Calculations on the band of the scissor of CH2 bonded to C and Si (one mode per cell) at the reacting site after the step Si-H* + Si(nPr)(OMe)3 → Si-Si(nPr)(OMe)2* + MeOH on dimerized Si(100) slab (2×1 reconstruction, one terminal H per dimer atom) (1.2 nm² cell) with rev-vdW-DF2 (remark: not checked against measurements; the product may have lower forms) yield an IR band intensity per simulation cell (electric field along the surface normal) of 2.9 km/mol.

With r2SCAN+rVV10, we obtain for the band of the bend of OH bonded to two Hf (the higher in wavenumber of 2 such; 2 modes per cell) at the reacting site before the step O-H* + SiMe3(NMe2) → O-SiMe3* + HNMe2 on HfO2(-111) (monoclinic, hydroxylated, terminal OH 2.3/nm², bridging OH 2.3/nm²) (1.3 nm² cell) (remark: not checked against measurements) an IR band intensity per simulation cell (electric field along the surface normal) of 2.0 km/mol.